First-principles data

compound; symmetry; functional; theoretical bandgap energy [eV]
trigonal RbSrRhF6; P312; r²SCAN+SOC; 2.5